First-principles data

Au$_2$Be$_3$ [I4/mmm] by r²SCAN → average volume per atom 12.4 Å³/atom